DFT results

Compound	Space group	Case	Functional	Remark	Result
InMnTiS3 (indium manganese titanium sulfide)	Cmcm, #63	neutral vacancy on the In sublattice (V_In), 36 atoms per supercell	PBEsol+DMFT	not the ground state	max. long-lived d moment (PM state) 3.568 μB; largest instantaneous d-shell moment m_inst 3.736 μB
In3GaS4 (indium gallium sulfide)	Pm, #6	-	hybrid DFT (HSE06)	-	lattice parameter along the a axis 5.032 Å; b lattice parameter 3.872 Å; lattice constant c 10.27 Å
Cr2Pd3Pt3	Fmmm	-	hybrid DFT (HSE06)	-	density of states N(E) averaged over approximately E_F ± 0.4 eV 0.694 states/eV per atom; spin polarization near the Fermi level 27.83 %; largest on-site spin moment 3.477 μB
(100)-oriented intermetallic Ti6RuFe surface	I4/mmm, #139	slab thickness = 8.5 Å	DFT (r2SCAN)	-	specific surface energy 2.02 J m-2